First-principles data

polar orthorhombic ZrO2 (space group Pca2₁), (111)-oriented film under +3% epitaxial (biaxial) strain, coherent polarization switching through the tetragonal phase
functional: r2SCAN
remark: not checked against measurements; the tetragonal structure is no minimum here, so the path may pass by others
switching barrier: 13.4 meV per formula unit
spontaneous polarization (half the charge switched along c): 38.9 μC/cm²

the gas-phase reaction Rh(allyl)(chd) → Rh(chd) + allyl, chd: 1,3-cyclohexadiene
functional: a collision-limit estimate on ωB97M-V//PBE0-D3(BJ)
remark: not checked against measurements; unsure, as CCSD(T) disagrees; a structure keeps a stray imaginary mode
log10 of an upper bound on the high-pressure rate constant in s⁻¹ (200 °C): -16.6
log10 of an upper bound on the high-pressure rate constant in s⁻¹ (300 °C): -10.2
log10 of an upper bound on the high-pressure rate constant in s⁻¹ (400 °C): -5.7

aqueous [ZrCl2(OH)2(H2O)2], distorted octahedral, singlet
functional: B3LYP-D4/C-PCM with no outer waters
O-H bond length of the most positive H: 0.972 Å
zero-point energy: 193.7 kJ/mol
coordination number of Zr: 6

RP-type layered perovskite Sr4Ti3O10, (001) film at +2% biaxial strain, space group Aea2, the ideal Ruddlesden-Popper cell's axes a ≤ b
functional: r²SCAN+rVV10
remark: not checked against measurements
mean polar displacement of Ti along a: 0.086 Å
mean polar displacement of Ti along b: 0.086 Å
mean polar displacement of Ti along c: 0.000 Å

TiB2 (P6/mmm), W migration by the vacancy mechanism, on Ti's site, paired with a vacancy of Ti, rich limits set by the pure elements or spontaneous vacancies, ignoring other compounds
functional: PBEsol on r²SCAN geometries
remark: the same calculation in r2SCAN missed its lab check; may not be converged with the cell's size; diffusion in real samples may be far faster
activation energy of diffusion with equilibrium vacancies (Ti-rich): 13.00 eV
activation energy of diffusion with equilibrium vacancies (B-rich): 9.61 eV

intermediate of the gas-phase ligand exchange Ni(CH2CHCH2)Cp + AlCl3 → NiCpCl + Al(CH2CHCH2)Cl2, on the singlet surface, new bonds made with the old ones still present
functional: PW6B95-D3(BJ)//ωB97X-D3(BJ)
remark: not checked against measurements; spin-contaminated
enthalpy at 298 K relative to the separated reactants: -88.0 kJ/mol

Si(111), with one H on each top Si atom, etch step (*Si)SiH2F + HF(g) → *SiH + SiH2F2(g) (HF breaking the last Si-Si back bond), 1.15 nm² cell
functional: transition-state theory on r²SCAN+rVV10
remark: this method missed its lab check on barriers
log10 of the rate of crossing the barrier in s⁻¹ (from the gas at 1 Torr, per free site, 25 °C): -14.2
log10 of the rate of crossing the barrier in s⁻¹ (from the gas at 1 Torr, per free site, 250 °C): -7.0
log10 of the rate of crossing the barrier in s⁻¹ (from the gas at 1 Torr, per free site, 600 °C): -3.1
log10 of the rate constant of crossing the barrier in s⁻¹ (from the adsorbed state, 25 °C): -9.5
log10 of the rate constant of crossing the barrier in s⁻¹ (from the adsorbed state, 250 °C): -0.5
log10 of the rate constant of crossing the barrier in s⁻¹ (from the adsorbed state, 600 °C): 4.2

Ru (0001), bare, reaction Ru(EtCp)2 → C14H17Ru* + H* (by C-H scission; Ru(EtCp)2 = bis(ethylcyclopentadienyl)ruthenium) at a full inhibitor layer of benzaldehyde (bound by benzaldehyde → C7H5O* + ½ H2; 2.5 per nm²), less one molecule per cell,, 1.57 nm² surface unit cell, gas-phase pressure of 10 Pa
functional: transition-state theory on r²SCAN+rVV10
remark: not checked against measurements; with estimated vibrations
Arrhenius activation energy of the reaction from the adsorbed state (250 °C): 0.28 eV
log10 of the prefactor of the reaction from the adsorbed state in s⁻¹ (250 °C): 12.8
log10 of the rate constant of the reaction from the adsorbed state in s⁻¹ (250 °C): 10.2
log10 of the reverse rate constant in s⁻¹ (250 °C): 8.3
log10 of the reaction probability per collision (250 °C): 0.0

gas-phase DEA reaction VOCl2 + e⁻ → VOCl⁻ + Cl
functional: PBE0-D3(BJ)//ωB97X-D3(BJ)
remark: not checked against measurements
thermochemical threshold energy at 0 K: 2.18 eV

gas-phase dissociative electron attachment e⁻ + nBuNH2 → CH3CH2CH2CHNH2⁻ + H, parent molecule: butylamine
functional: ωB97M-V//ωB97X-D3(BJ)
remark: not checked against measurements
thermochemical threshold energy at 0 K: 4.19 eV

O-vacancy defect near the interface of an amorphous Al2O3 film on amorphous SiO2, site in the amorphous SiO2 film, 0.5 Å off interface 1, bonds to 1 aluminum and 1 silicon
functional: r2SCAN
remark: one site in one model; the same calculation in HSE06 missed its lab check
effective correlation energy U (charge +1): -0.93 eV

substitution of NH3 for H2O in aqueous [Ru(NH3)2(H2O)4]²⁺ to form [Ru(NH3)3(H2O)3]²⁺
functional: ωB97M-V/SMD//B3LYP-D4 with 12 explicit outer waters
remark: this method missed its lab check; the method's mean absolute error on like measurements is 1.8 log units
log10 of the binding constant at 25 °C: 6.1
standard Gibbs energy of reaction at 25 °C: -34.6 kJ/mol

transformation of surface-bound Mo(NH2)F3 into surface-bound Mo(HF)(NH)F2 on the Mo/N-terminated (001) facet of β-phase Mo2N
functional: harmonic transition-state theory on RPBE//rev-vdW-DF2
remark: only an estimate, as no saddle converged
log10 of the forward rate constant in s⁻¹ (200 °C): -6.4
log10 of the forward rate constant in s⁻¹ (300 °C): -2.8
log10 of the forward rate constant in s⁻¹ (400 °C): -0.2
log10 of the backward rate constant in s⁻¹ (300 °C): 13.1

ionizing electron–Ge(SiH3)2 collision producing Ge(SiH3) + SiH3⁺ + 2e in the gas phase
functional: PBE0-D3(BJ)//ωB97X-D3(BJ)
remark: not checked against measurements
thermochemical threshold energy at 0 K: 10.69 eV

amorphous InGaZnO4, O atom (bonded to 2 In and 2 Ga; 3.39 Å from the defect) at interstitial H (charge +1; as a hydroxyl; nearest metals Zn at 2.5 Å, Ga at 2.5 Å, In at 2.6 Å, Zn at 2.6 Å and In at 2.9 Å)
functional: HSE06 on r²SCAN geometries
remark: such values missed their lab check; a learned potential made the glass; includes a lasting rearrangement of the glass
quadrupole coupling C_Q of ¹⁷O: 1.46 MHz

amorphous In-Ga-O with In:Ga = 1:5, O atom (neighbours Ga at 1.84 Å (which has 5 O), Ga at 1.88 Å (5 O), Ga at 1.95 Å (4 O); 2.47 Å from the defect) at an O vacancy holding one H (charge -1; as H on metal; the missing O was bonded to 3 Ga; nearest metals Ga at 2.1 Å, Ga at 2.2 Å, Ga at 2.3 Å, Ga at 3.1 Å and Ga at 3.7 Å)
functional: r²SCAN ΔSCF
remark: not checked against measurements; a learned potential made the glass; metals trap two of the electrons, and in HSE06 such forms are almost never as stable as charge +1; includes a lasting rearrangement of the glass; without the cell's charged background, about 0.2 eV higher per unit of positive charge
core-level O 1s binding-energy shift (relative to its element's mean in the defect-free film): -0.04 eV

polar orthorhombic (Pca21) Hf0.5Zr0.5O2 with La on 6.25% of the cation sites and compensating vacancies on 1.56% of the O sites, (111) film at +1% biaxial strain, one quasi-random Hf15Zr15La2O63 cell, single domain, axis 1 the long one and 3 along the polarization as counted from fluorite
functional: LDA
remark: not checked against measurements
elastic constant C44: 82 GPa
elastic constant C55: 78 GPa
elastic constant C66: 110 GPa

CH2C adsorbed on the Si/Ti-terminated Ti5Si3(0001) surface
functional: rev-vdW-DF2
remark: the program warned about an electronic state
work function change on adsorption (one adsorbate per 1.44 nm²): -0.10 eV
highest harmonic wavenumber of the adsorbate: 2992 cm-1

orthorhombic Rh2Si (#62), (011) face, outer planes as cut: Rh2/Rh2/Si2/Si2 at depths of 0.0/0.9/1.1/2.1 Å, axes: 5.5 × 3.9 × 7.4 Å
functional: RPBE//rev-vdW-DF2
remark: not checked against measurements
surface energy: 1.96 J/m²

dried amorphous SiO2, with strained, exposed Si and 1.4 free OH per nm², C atom (bonded to 3 H and C; one of 3 alike) of intact adsorbed tBuCOOH, coverage 0.69 per nm²
functional: r²SCAN+rVV10
remark: one small patch, and a learned potential made the glass; the surface is metastable, as it has a lower form; at best metastable, as a reacted form is lower
bond length C-H: 1.09 Å
bond length C-C: 1.53 Å
height above the adsorbate-free surface's top heavy atom: 2.7 Å

aqueous cleavage of the Sb-O bond of Sb(OH)2-OSb(OH)2 (a cluster model of the native oxide of a III-V compound of Sb) by F⁻, 3 additional explicit water molecules, 1 M etchant, associative mechanism
functional: PBE0-D3(BJ)/SMD//B3LYP-D4
remark: this method missed its lab check; the change with temperature is unreliable
log10 of the Eyring rate per bond in s⁻¹ (80 °C, 1 mol/L of etchant): 2.7

aqueous oxidation of the Si-C bond of Si(OH)3-CH2SiH3 (a cluster model of SiC or SiCO) by H2O2 with F⁻, extra explicit H2O: 3, etchant: 1 M and preassociated, oxidation: multistep
functional: r²SCAN-D4/SMD//B3LYP-D4
remark: this method missed its lab check; the change with temperature is unreliable
log10 of the Eyring rate per bond in s⁻¹ (80 °C, 1 mol/L of preassociated etchant): -3.9

Ir(111), with a quarter layer of O in fcc hollows (2×2), Cl atom (bonded to 3 Ir of the surface) of reacted ClF3 (split into Cl (on Ir) and 3 × F (on Ir)), coverage 0.98 per nm²
functional: r²SCAN ΔSCF on r²SCAN+rVV10 geometries
remark: its lab check passed, but had no case like this; other products may be lower
core-level Cl 2p3/2 binding energy (from the Fermi level, calibrated to one measured line): 198.01 eV

short-circuited NiAl/PbTiO3/NiAl (001) heterostructure with Ni-terminated NiAl and with PbTiO3 in the tetragonal P4mm phase, film: 17 cation layers, termination: PbO, electrodes: NiAl (CsCl prototype) strained to the film, model: abrupt single-domain
functional: RPBE on r²SCAN+rVV10 geometries
remark: the same calculation in r2SCAN+rVV10 missed its lab check; includes any change in the interface's bonding
change in the electron barrier on polarization switching (pointing away from the electrode minus toward it): 0.65 eV

gaseous AlCpH, name: (cyclopentadienyl)hydridoaluminium
functional: B2GP-PLYP-D3(BJ)//ωB97X-D3(BJ)
remark: not checked against measurements
vertical ionization energy: 6.43 eV
adiabatic ionization energy: 5.32 eV
vertical electron affinity: 0.21 eV
adiabatic electron affinity (the anion is rearranged): 1.13 eV
anion vertical detachment energy (the anion is rearranged): 1.96 eV

a-Si3N4 with 4.3 NH2/nm² and 4.3 NH/nm², tetrakis(dimethylamido)hafnium adsorbed on a full inhibitor layer of HCOOH (bound by HCOOH + NH2* → CHO2* + NH3; 4.3 per nm²), in-plane cell area 1.16 nm²
functional: r²SCAN+rVV10
remark: not checked against measurements; one patch of a glass that a learned potential made; the slab has a lower form
molecular adsorption energy (negative if bound): -1.03 eV

HfO2:La (6.25 cat%) in the monoclinic P21/c phase with compensating V_O on 1.56% of sites, σ = 0, single SQS configuration, Hf30La2O63
functional: PBEsol
mean static permittivity (at fixed strain): 19.0
lowest principal static permittivity (at fixed strain): 15.9
middle principal static permittivity (at fixed strain): 19.9
highest principal static permittivity (at fixed strain): 21.3

gaseous SnCl3(NSi2H6), name: trichloro(disilylamido)tin
functional: ωB97M-V//ωB97X-D3(BJ)
remark: not checked against measurements; the ion is at best metastable
adiabatic ionization energy: 9.35 eV

three-coordinated Ge defect (2 × Ge, 1 × O neighbors) near the interface of Ge(001) with GeO2, 0.9 Å into the Ge from interface 1, total charge 0, reaction: Ge-H → bare Ge + H on a nearby anion
functional: RPBE + transition-state theory with a kT/h prefactor
remark: one path at one site in one model; not checked against measurements
log10 of the zero-point-corrected forward rate per second (at 125 °C): 5.8
log10 of the zero-point-corrected forward rate per second (at 400 °C): 9.0

dissociation of RuOF2 into RuOF and F in the gas phase
functional: r²SCAN-D4//ωB97X-D3(BJ)
remark: not checked against measurements; a ground state's spin is unsure
bond dissociation energy at 0 K: 4.55 eV

the gas-phase dissociation Si(vinyl)F3 → SiF3 + C2H3
functional: r²SCAN-D4//ωB97X-D3(BJ)
remark: not checked against measurements
bond dissociation energy at 0 K: 4.29 eV

an extra Mg atom in amorphous SiO2 with one OH group to six Si, charge 0, mean over cells' lowest sites
functional: r2SCAN
remark: the glass is a bond-switching model
Bader charge of Mg: 1.74 e
net spin moment: 0 μB